gallium telluride, 2D sheet
functional: PBEsol
lattice constant a: 4.051 Å
height between the outermost atoms: 4.989 Å

MgSiO3 [R32], Al substituting for Si, 1 in 8
functional: PBE
lattice constant a: 4.912 Å
lattice constant c: 12.96 Å
mean distance from the doped site to its 6 nearest neighbours: 1.932 Å
change in volume per atom: 1.201 %

orthorhombic MgZrTiO5 [Amm2]
functional: r2SCAN
lattice constant a: 10.23 Å
lattice constant b: 3.871 Å
lattice constant c: 10.06 Å
density: 4.061 g/cm³
mean distance to the nearest neighbour: 1.962 Å
mean distance from Zr to its 6 nearest neighbours: 2.090 Å

hexagonal molybdenum mononitride [P6_3/mmc]
functional: PBEsol
lattice constant a: 2.831 Å
lattice constant c: 11.30 Å